transition-state theory on HSE06-D3(BJ)//r²SCAN+rVV10 run on amorphous Si₃N₄ with 4.3 NH₂ and 4.3 NH per 100 Å² of surface, reaction [C2H3O2]* + HfCp(NMe2)3 → NMe2* + [C2H3O2]Hf(C5H5)(NMe2)2 (HfCp(NMe2)3 = (cyclopentadienyl)tris(dimethylamido)hafnium) at a full inhibitor layer of acetic acid (bound by AcOH + NH2* → C2H3O2* + NH3; 4.3 per nm²), less one molecule per cell,, 1.16 nm² cell, gas at 10 Pa (remark: not checked against measurements; from a constrained structure, not a true saddle; its edge-sharing tetrahedra may be unusually reactive; one patch of a glass that a learned potential made; the slab has a lower form; with estimated vibrations) finished: common logarithm of the forward reaction rate coefficient (per second, from the adsorbed state) at 250 °C = -6.7
transition-state theory on HSE06-D3(BJ)//r²SCAN+rVV10 run on amorphous HfO₂ with 6.7 OH per 100 Å² of surface, reaction O-H* + Hf(NMe2)4 → O-Hf(NMe2)3* + HNMe2 (Hf(NMe2)4 = tetrakis(dimethylamido)hafnium) at a full inhibitor layer of methoxytrimethylsilane (bound by SiMe3(OMe) + H* → SiC3H9* + CH4O; 2.5 per nm²), less one molecule per cell,, 1.19 nm² cell, gas at 10 Pa (remark: not checked against measurements; from a constrained structure, not a true saddle; one patch of a glass that a learned potential made; with estimated vibrations) finished: common logarithm of the forward reaction rate coefficient (per second, from the adsorbed state) at 250 °C = 10.2, log10 of the reverse rate constant in s⁻¹ at 250 °C = 11.5, decadic logarithm of the reaction probability per incident molecule at 250 °C = 0.0
transition-state theory on ωB97M-V//r²SCAN+rVV10 run on amorphous SiO₂ with 4.1 OH per 100 Å² of surface, reaction O-H* + SiH3(NSi2H6) → O-SiH2(NSi2H6)* + H2, 1.45 nm² cell, gas at 10 Pa (remark: r2SCAN+rVV10 missed its lab check on sticking probabilities; one patch of a glass that a learned potential made; the slab has a lower form; with estimated vibrations) finished: common logarithm of the forward reaction rate coefficient (per second, from the adsorbed state) at 250 °C = -4.3
transition-state theory on HSE06-D3(BJ)//r²SCAN+rVV10 run on amorphous Al2O3 with 7.2 OH per nm², reaction GaMe3 → GaMe2* + Me* (GaMe3 = trimethylgallium), 1.11 nm² cell, gas at 10 Pa (remark: r2SCAN+rVV10 missed its lab check on sticking probabilities; includes a surface proton's move; one patch of a glass that a learned potential made; other bonds change too; the slab has a lower form; with estimated vibrations) finished: common logarithm of the forward reaction rate coefficient (per second, from the adsorbed state) at 250 °C = -2.8
transition-state theory on rev-vdW-DF2//r²SCAN+rVV10 run on clean Cu(111), reaction HfCpCl3 → HfCl3* + C5H5* (HfCpCl3 = trichloro(cyclopentadienyl)hafnium) at a full inhibitor layer of aniline (bound by aniline → C6H6N* + ½ H2; 5.4 per nm²), 1.48 nm² cell, gas at 10 Pa (remark: not checked against measurements; a surface atom is drawn up, over an unknown barrier; from a constrained structure, not a true saddle; with estimated vibrations) finished: common logarithm of the forward reaction rate coefficient (per second, from the adsorbed state) at 250 °C = -18.4
transition-state theory on optB88-vdW//r²SCAN+rVV10 run on bare Ru(0001), reaction Hf(NMe2)4 → Hf(NMe2)4* (between the inhibitors; Hf(NMe2)4 = tetrakis(dimethylamido)hafnium) at a full inhibitor layer of 1,2,4-triazole (bound by triazole → C2H3N3*; 3.8 per nm²), less one molecule per cell,, 1.57 nm² cell, gas at 10 Pa (remark: not checked against measurements; from a constrained structure, not a true saddle; the inhibitors move aside, over an unknown barrier; the top may be a constrained point on the way into the layer; with estimated vibrations) finished: common logarithm of the forward reaction rate coefficient (per second, from the adsorbed state) at 250 °C = 8.5
transition-state theory on optB88-vdW//r²SCAN+rVV10 run on bare Mo(110), reaction Ru(tmm)(CO)3 → Ru(tmm)(CO)2* + CO* (Ru(tmm)(CO)3 = tricarbonyl(trimethylenemethane)ruthenium) at a full inhibitor layer of acetic acid (bound by AcOH → C2H3O* + O* + ½ H2; 3.9 per nm²), less one molecule per cell,, 1.54 nm² cell, gas at 10 Pa (remark: not checked against measurements; from a constrained structure, not a true saddle; the inhibitors move aside, over an unknown barrier; the top may be a constrained point on the way into the layer; with estimated vibrations) finished: common logarithm of the forward reaction rate coefficient (per second, from the adsorbed state) at 250 °C = -0.9
transition-state theory on optB88-vdW//r²SCAN+rVV10 run on clean (100) surface of TiN, reaction Ru(tmm)(CO)3 → Ru(tmm)(CO)2* + CO* (Ru(tmm)(CO)3 = tricarbonyl(trimethylenemethane)ruthenium) at a full inhibitor layer of methanethiol (bound by MeSH → CH3S* + ½ H2; 6.2 per nm²), less one molecule per cell,, 1.78 nm² cell, gas at 10 Pa (remark: not checked against measurements; an unconfirmed saddle; other bonds change too; with estimated vibrations) finished: common logarithm of the forward reaction rate coefficient (per second, from the adsorbed state) at 250 °C = -10.8
transition-state theory on optB88-vdW//r²SCAN+rVV10 run on clean Co(0001), reaction HfCp(OMe)3 → Hf(OMe)3* + C5H5* (HfCp(OMe)3 = (cyclopentadienyl)trimethoxohafnium), 0.84 nm² cell, gas at 10 Pa (remark: r2SCAN+rVV10 missed its lab check on sticking probabilities; crowded by its periodic images; the saddle covers only part of the step; the saddle may be that of another motion; with estimated vibrations) finished: common logarithm of the forward reaction rate coefficient (per second, from the adsorbed state) at 250 °C = 6.8